- monoclinic Au<sub>5</sub>Cu<sub>4</sub>Ga<sub>2</sub>(100) (space group C2/m), 8.6 Å thick film: hybrid DFT (HSE06) vacuum work function 4.5 eV
- Ti<sub>2</sub>NbRu<sub>3</sub>, film with its surfaces parallel to the (110) planes, around 9 Å thick, {110} surface in the parent cubic setting, substitutional Ir on the outermost Ru sites: hybrid DFT (HSE06) vacuum work function 4.6 eV
- Y5GeTe4 (space group I4/m), (001) surface, 12.0 Å film: hybrid DFT (HSE06) vacuum work function 2.9 eV
- Al2C (space group P-3m1), (11-20) surface, 7.7 Å film: hybrid DFT (HSE06) vacuum work function 4.7 eV
- β-diniobium carbide(10-10), 10.9 Å thick film: r2SCAN+SOC vacuum work function 3.5 eV
- CaMgCu (space group P-62m), (10-10) surface, 19.5 Å film: hybrid DFT (HSE06) vacuum work function 2.8 eV
- monoclinic Sc<sub>2</sub>Al<sub>3</sub>Ge<sub>2</sub>(100) (space group C2/m), 4.8 Å thick film: DFT-PBEsol vacuum work function 4.1 eV
- tetragonal Nb<sub>2</sub>Co<sub>2</sub>In(101) (space group P4/mbm), 5.6 Å thick film: BLYP vacuum work function 3.3 eV
- LaYNiCu (space group Amm2), (010) surface, 7.5 Å film: DFT (r2SCAN) vacuum work function 3.0 eV
- rhombohedral ScHf<sub>2</sub>Zr<sub>4</sub>(11-20) (space group R-3m), 6.4 Å thick film: hybrid DFT (HSE06) vacuum work function 3.2 eV
- monoclinic Fe<sub>2</sub>PtNi<sub>4</sub>(010) (space group Cm), 3.9 Å thick film: hybrid DFT (HSE06) (remark: doubtful) vacuum work function 4.4 eV
- Ti<sub>2</sub>Co<sub>7</sub>, film with its surfaces parallel to the (001) planes, with a thickness of about 12 Å: DFT-PBEsol vacuum work function 4.9 eV
- TiPdP, film with its surfaces parallel to the (001) planes, around 11 Å in thickness, indices relative to the ordered structure's axes, outermost Ti exchanged for Hf: DFT-PBEsol vacuum work function 3.8 eV
- CuSn2 (space group Pnma), (100) surface, 8.0 Å film: hybrid DFT (HSE06) vacuum work function 4.2 eV
- monoclinic Sc<sub>8</sub>C<sub>2</sub>O(110) (space group C2/m), 11.2 Å thick film: HSEsol vacuum work function 3.0 eV
- hexagonal TaPd<sub>3</sub>(0001) (space group P6<sub>3</sub>/mmc), 11.5 Å thick film: GAM vacuum work function 4.6 eV
- tetragonal Sc<sub>2</sub>RuZn<sub>2</sub>(110) (space group I4/mmm), 4.5 Å thick film: hybrid DFT (HSE06) vacuum work function 4.1 eV
- TiWCu (space group P4/nmm), (100) surface, 7.8 Å film: DFT (r2SCAN) vacuum work function 3.8 eV
- tetragonal Ti<sub>5</sub>Se<sub>4</sub>(101) (space group I4/m), 9.7 Å thick film: DFT (LDA) vacuum work function 3.4 eV
- cubic BaPdGe(110) (space group P2<sub>1</sub>3), 14.3 Å thick film: DFT-PBEsol vacuum work function 2.5 eV
- ScHf5C6 (space group C2/m), (010) surface, 14.7 Å film: DFT-PBEsol vacuum work function 3.8 eV
- tetragonal Cu<sub>4</sub>Zn<sub>4</sub>Al(100) (space group I4/mmm), 7.8 Å thick film: hybrid DFT (HSE06) vacuum work function 4.1 eV
- Ca4Pt2Pd, (0001) film, about 8 Å thick (on the ordered crystal's own axes): DFT-PBEsol vacuum work function 2.5 eV
- monoclinic Ni<sub>3</sub>Ge<sub>4</sub>(001) (space group C2/m), 14.0 Å thick film: DFT-PBEsol vacuum work function 4.5 eV
- tetragonal Zr<sub>3</sub>Se<sub>2</sub>(100) (space group I4/mmm), 3.7 Å thick film: r2SCAN+SOC vacuum work function 3.4 eV
- orthorhombic Hf<sub>5</sub>Ga(010) (space group Cmmm), 13.1 Å thick film: DFT (LDA) vacuum work function 4.4 eV
- monoclinic ordered Ga<sub>0.5</sub>Al<sub>0.5</sub>As<sub>0.5</sub>Sb<sub>0.5</sub>(010) (space group Cm), 10.6 Å thick film: DFT (r2SCAN) vacuum work function 4.5 eV
- La5PSb4 (space group I4/mmm), (110) surface, 12.7 Å film: DFT (r2SCAN) vacuum work function 3.9 eV
- Ba<sub>2</sub>PtPd, film with its surfaces parallel to the (100) planes, around 11 Å in thickness, indices relative to the ordered structure's axes, outermost Pd exchanged for Ni: DFT-PBEsol vacuum work function 2.4 eV
- tetragonal Co<sub>3</sub>Pt<sub>4</sub>Cu(110) (space group P4/mmm), 9.5 Å thick film: optB88-vdW vacuum work function 5.2 eV
- tetragonal Ca<sub>2</sub>Mg<sub>5</sub>Y(100) (space group I4/mmm), 8.0 Å thick film: DFT (r2SCAN) vacuum work function 3.4 eV
- tetragonal Pt<sub>2</sub>PdNi<sub>6</sub>(100) (space group P4<sub>2</sub>/mnm), 3.8 Å thick film: PBEsol+SOC vacuum work function 4.8 eV